With HSE06, we obtain for Al3InAs3Sb (Cm) a heat of formation of -0.47 eV/atom.
With N12, we obtain for the point defect Bi(Sn) (5-fold site) in Sn2Rh2Sr (Cmme) (1 of 12 replaced) an electronic DOS in a window of about ±0.4 eV centered on the Fermi energy of 0.620 states/eV per atom.
Calculations on FeMn2Ge(110) (F-43m) (8.0 Å thick) with PBEsol (remark: doubtful) yield a mean nearest-neighbour distance of 2.382 Å, a vertical distance between the film's topmost and bottommost nuclei of 6.310 Å and a shortest nearest-neighbor distance of 2.338 Å.
With MACE-MPA-0 (machine-learned potential), we obtain for a neutral N vacancy (site 3 of 4) in V3Mo5N8 (P2/m) (32-atom cell, from the pure elements) a defect formation enthalpy ΔH_f of 1.80 eV.